Computed values

According to PBEsol, a monoclinic Mo6WNb3(010) slab (space group P21/m, No. 11) (slab thickness = 4.5 Å) has a theoretical band gap of 0.0 eV. At the PBEsol level, orthorhombic NiTa5 (space group Cmmm, No. 65) shows a D(E) averaged from about 0.4 eV below to about 0.4 eV above E_F of 1.031 states/eV per atom. According to PET-OMat-S (machine-learned potential), tetragonal AlPtRuTi (space group P4mm, No. 99) has a G_VRH of 78.06 GPa, a Young's modulus E in the Hill approximation of 206.7 GPa, a c11 of 265.4 GPa, a c12 of 173.8 GPa, a c13 of 138.9 GPa and a c33 of 327.5 GPa. According to r²SCAN+SOC, a tetragonal Ir2Mg2Si(100) slab (space group P4/mbm, No. 127) (slab thickness = 9.1 Å) (remark: doubtful) has a D(E) averaged from about 0.2 eV below to about 0.2 eV above E_F of 0.475 states/eV per atom. According to r²SCAN, a rhombohedral PtIr3(11-20) slab (space group R-3m, No. 166) (slab thickness = 4.1 Å) has a D(E) averaged from about 0.2 eV below to about 0.2 eV above E_F of 1.942 states/eV per atom. According to PET-MAD-S 1.6 (machine-learned potential), monoclinic ordered In0.5Ga0.5P (space group Cm, No. 8) has a formation energy of -0.4 eV atom⁻¹. At the r²SCAN level, the (11-20) surface of Y2CF2 (space group P-3m1) (5.4 Å film) shows a theoretical minimum direct energy gap of 0.765 eV. According to PBEsol, neutral C_i in rhombohedral In3Te (space group R-3m, No. 166) (simulation box of 28 atoms) has a D(E) averaged from about 0.4 eV below to about 0.4 eV above E_F of 0.381 states/eV per atom.